Computed values

According to DFT-PBEsol, intermetallic Ta2Ti3Ir in No. 166 has a bulk modulus of 192 GPa.